According to r²SCAN, an O vacancy with added 2 F near the interface of nitrided SiO2 on the polar faces of 4H-SiC (0.9 Å into the amorphous SiO2 from interface 1, the Si face, (0001), of 4H-SiC against nitrided SiO2) (remark: one site in one model; not checked against measurements) has a binding energy (positive if bound) relative to 2 separate atoms of interstitial F 5.3 Å into the amorphous SiO2 (Fermi level at the VBM of 4H-SiC) of 7.64 eV, a binding energy (positive if bound) relative to 2 separate atoms of interstitial F 5.3 Å into the amorphous SiO2 (Fermi level at mid-gap of 4H-SiC) of 5.04 eV and a binding energy (positive if bound) relative to 2 separate atoms of interstitial F 5.3 Å into the amorphous SiO2 (Fermi level at the CBM of 4H-SiC) of 2.43 eV. At the HSE06 level, W on Ga's site with added H near the interface of amorphous Al2O3 on β-Ga2O3(-201) (site 0.3 Å deep in the β-Ga2O3 layer from interface 1) (remark: one site in one model; its depth differs with its charge) shows a total spin magnetization in charge state -2 of 0.00 Bohr magnetons. According to r2SCAN on r2SCAN+rVV10 geometries, a surface Hf atom (bonded to 4 O and 2 F, and to Cl of the adsorbate; 1.0 Å below the adsorbate-free surface's top heavy atom) beside intact adsorbed ZrCl4 on fluorinated monoclinic HfO2(001) with 7.6 × 10¹⁴ bridging F atoms/cm² (0.95 nm⁻² coverage) (remark: one of several forms of this termination; the surface is metastable, as it has a lower form) has a ground-state QTAIM charge of Hf of 2.65 e and a QTAIM charge of Hf in the presence of the core hole, including the hole's charge of 2.80 e. At the r2SCAN ΔSCF level, a complex of Hf incorporated on the Ga sublattice and the O self-interstitial in β-Ga2O3 (space group C2/m, no. 12) (charge +1, on the Ga site with 6 O at 1.94 to 2.07 Å and the O site with 3 Ga at 1.84 to 1.94 Å, atom: Hf with 7 O at 2.03 to 2.18 Å, part of the defect) (remark: such values missed their lab check, which had only other elements; the frozen core may make Hf's shifts 10 to 20% too large) shows a Hf 4f core-level shift with respect to Hf_Ga in the +1 charge state of -0.03 eV, an initial-state contribution to the Hf 4f core-level shift relative to substitutional Hf on the Ga site in charge state +1 of 0.02 eV and a core-hole screening contribution to the Hf 4f binding-energy shift with respect to substitutional Hf_Ga with charge +1 of -0.05 eV. According to PBEsol ΔSCF on r2SCAN+rVV10 geometries, a Cl atom (in Cl3Si; bonded to Si; one of 3 alike) of reacted SiCl4 (split into Cl3Si (on As) and Cl (on Ga)) on bare In0.5Ga0.5As(110) (coverage 0.69 per nm²) (remark: its lab check passed, but had no case like this; the alloy is an ordered stand-in; other products may be lower) has a Cl 2p3/2 core-level binding energy (CLBE, from the surface's pre-adsorption vacuum level, aligned to one measured peak) of 204.79 eV. According to rev-vdW-DF2, the reaction RhCp(CO)2* → Rh(cyclo[CCHCHCHCH])(CO)2* + H* on Rh(211) precovered with 11.2 H per nm² (slab cell with a surface area of 1.78 nm²) (remark: the barrier may be too low, as DFT didn't follow the whole path; DFT didn't follow the whole path; the saddle is mainly another motion than the bond's breaking) has a carbon-hydrogen distance in the activated complex (bond being broken) of 2.17 angstrom, a magnitude of the TS imaginary frequency with the slab atoms held fixed of 246 cm^-1, a total net Bader charge of the adsorbed species in the TS geometry of -0.34 e and a ΔE_ZPE‡ for the forward reaction of -0.10 eV. At the r²SCAN level, anatase TiO2 (I41/amd) containing 4.6×10²⁰ cm⁻³ substitutional Si on Ti sites (1.56% site fraction) (ordered neutral dopants, r2SCAN lattice parameters of the pristine host, site symmetry -42m) (remark: not checked against measurements) shows an avg. NN bond length at the Si atom of 1.804 angstrom, a shortest bond length around Si of 1.775 angstrom, a longest first-neighbour distance around the silicon atom of 1.818 angstrom, a magnitude of the Si off-centring from the lattice site of 0.00 angstrom and an average distance from the original host atom to its nearest neighbors before substitution of 1.951 angstrom. At the r²SCAN level, NbN (space group Fm-3m, no. 225) (fully relaxed (110)[001] shear deformation) (remark: in r2SCAN the structure is unstable, or nearly so, even before it's strained) shows a Nb-N bond length (most elongated bond of this type) under a shear strain of 14.9% of 2.211 angstrom, a Nb-N bond length (most elongated bond of this type) under a shear strain of 15.8% of 2.211 angstrom, a Nb-N bond length (most elongated bond of this type) under a shear strain of 17.5% of 2.213 angstrom, a Nb-N bond length (most elongated bond of this type) under a shear strain of 21% of 2.216 angstrom, a Nb-N bond length (most elongated bond of this type) under a shear strain of 24.5% of 2.221 angstrom and a Nb-N bond length (most elongated bond of this type) under a shear strain of 28% of 2.227 angstrom. At the r²SCAN level, a complex of O incorporated on the N sublattice and Zr incorporated on the Al sublattice in wurtzite AlN (charge state -2) (remark: such values missed their lab check) shows an initial-state N 1s core-level shift ΔEB with respect to the perfect crystal for the atom at 3.7 Å from the defect centre of -1.09 eV and an initial-state N 1s core-level shift ΔEB with respect to the perfect crystal for the atom at 3.8 Å from the defect centre of -0.91 eV. According to ωB97X-D3(BJ), gaseous LaCl2(OEt) (name: dichloro(ethoxo)lanthanum) has a La–Cl interatomic distance (central atom to ligand) of 2.624 angstrom, a r(La-O) of 2.132 angstrom, a Cl-La-Cl bond angle of 121 deg, a minimum bond angle θ(Cl–La–O) of 115 deg and a largest Cl–La–O bond angle of 116 deg. According to r²SCAN, an O atom (bonded to 4 In; 3.20 Å from the defect) at an O vacancy (charge +2; the missing O was bonded to 4 In; nearest metals In at 2.4 Å, In at 2.4 Å, In at 2.4 Å, In at 2.5 Å and In at 3.1 Å) in amorphous In2O3 (remark: such values missed their lab check; a learned potential made the glass) has a C_Q(¹⁷O) of 3.40 MHz and a quadrupole asymmetry parameter η of 0.14. According to B2GP-PLYP-D3(BJ)//ωB97X-D3(BJ), the dissociation of ZrCl3(NiPr2) into ZrCl2(NiPr2) and Cl in the gas phase (remark: not checked against measurements) has a D_0 of 5.18 eV.